{"compound": "GaMn", "space_group": "P213", "system": "at 5 gigapascals", "method": "DFT (PBEsol)", "remark": "without LO-TO splitting", "highest-frequency Γ mode without LO–TO splitting [cm^-1]": 321}
{"compound": "Zr4CB3", "space_group": "P2/m", "method": "MACE-MPA-0 (machine-learned potential)", "Hill shear modulus [GPa]": 85.86, "Hill-averaged Young's modulus [GPa]": 217.1, "Poisson's ratio (Voigt–Reuss–Hill average)": 0.264, "longitudinal acoustic velocity (polycrystalline average) [km/s]": 6.656, "polycrystalline shear wave velocity [km/s]": 3.767, "Debye temperature from elastic constants [K]": 517.0}
{"compound": "Zn4HgS4Te", "space_group": "R3m", "method": "PET-MAD-S 1.6+D3(BJ) (machine-learned potential)", "elastic stiffness coefficient c44 [GPa]": 21.17, "Poisson's ratio (Voigt–Reuss–Hill average)": 0.328, "longitudinal acoustic velocity (polycrystalline average) [km/s]": 4.310, "polycrystalline shear wave velocity [km/s]": 2.182, "Debye temperature from elastic constants [K]": 259.4}
{"compound": "Ag2ZrHf", "space_group": "P4mm", "method": "r2SCAN meta-GGA", "N(E) within ~0.2 eV of E_F [states/eV per atom]": 0.529, "mean carrier speed at the Fermi energy [10⁵ m/s]": 4.725, "Drude ħω_p (rms average over x, y and z) [eV]": 4.385, "ω_p (basal plane) [eV]": 4.566, "free-carrier plasma energy in the c direction [eV]": 3.998, "directionally averaged resistivity–mean free path product [10⁻¹⁶ Ω m²]": 13.73}